1. amorphous HfO2 with 6.7 OH per nm², then modified (added HCl: 0.8 per nm²), recoil ejection of HfCl from the surface, COM kick to HfCl along the outward normal, 6 Hf-O bonds to slab, group's Hf at depth 3.26 Å from topmost atom, A$_{cell}$ = 1.19 nm², T = 0 K: r²SCAN molecular dynamics (remark: not checked against measurements; a learned potential made the glass) outward translational energy of desorbed HfClO(OH) (estimated, 21.38 eV recoil) 3.52 eV, outward translational energy of desorbed HfClO(OH) (estimated, 29.76 eV recoil) 9.39 eV